DFT results

BaHfS3 (Pm-3m); PBE; relative energy E_rel (reference: P4mm structure): 0.00 meV per atom